formula, space group, method, result
Ba6Ag2AuO, P21/c, r²SCAN, average Ba Bader charge 1.04 e; average Ag Bader charge -1.64 e; average Au Bader charge -1.47 e; average O Bader charge -1.51 e
Pt2HfGe, Cmcm, r²SCAN, average Pt Bader charge -1.05 e; average Hf Bader charge 1.92 e; average Ge Bader charge 0.18 e
Sc₄Pd₉Al₂₄, P-1, r²SCAN, average Sc Bader charge 1.46 e; average Pd Bader charge -3.88 e; average Al Bader charge 1.21 e
Sc₃Cu₄Si₄, Immm, r²SCAN, average Sc Bader charge 1.57 e; average Cu Bader charge -0.39 e; average Si Bader charge -0.79 e
BaAu₄, I4/mmm, r²SCAN, average Ba Bader charge 1.44 e; average Au Bader charge -0.36 e
3R-Ta₂CS₂, -, r2SCAN+rVV10, average Ta Bader charge 1.94 e; average C Bader charge -2.04 e; average S Bader charge -0.92 e
Rh₃B, Cmcm, r²SCAN, average Rh Bader charge -0.08 e; average B Bader charge 0.23 e
Mg₂Pt, Pnma, r²SCAN, average Mg Bader charge 1.55 e; average Pt Bader charge -3.10 e